At the DFT-LDA level, the (010) facet of SnGe4Se2Te3 (space group Cm, No. 8) (4.1 Å slab) shows a conduction band minimum below the vacuum level of 4.16 eV. According to r²SCAN+D3(BJ), a two-dimensional (2D) nanosheet of H4CdZnO4 (space group P2/m, No. 10) (2 ML) has a conduction band minimum below the vacuum level of 1.52 eV. At the r²SCAN+D3(BJ) level, a two-dimensional (2D) nanosheet of rhombohedral antimony(III) selenide (2 ML) shows a conduction band minimum below the vacuum level of 4.85 eV. When Sb2Se3 (Pnma) is measured, the electron affinity is 4.15 eV. According to HSE06@PBE, the (11-20) facet of GaBP2 (space group P3m1, No. 156) (5.3 Å slab) has a conduction band minimum below the vacuum level of 4.99 eV. At the DFT (PBE) level, the (110) surface of AgPS3 (space group C2/m) (11.3 Å film) shows a conduction band minimum below the vacuum level of 4.24 eV. At the DFT (PBE) level, the (110) facet of chalcopyrite magnesium silicon arsenide (space group I-42d, No. 122) (6.3 Å slab) shows a conduction band minimum below the vacuum level of 4.66 eV. According to DFT (PBEsol), the (100) facet of polar orthorhombic hafnium dioxide (space group Pca21, No. 29) (5.2 Å slab) has a conduction band minimum below the vacuum level of 3.28 eV. Experiment gives HfO2 (phase not stated) an electron affinity of 2.7 eV. At the DFT (PBEsol) level, the (11-20) surface of PbSi3C4 (space group P3m1) (8.1 Å film) shows a conduction band minimum below the vacuum level of 4.08 eV.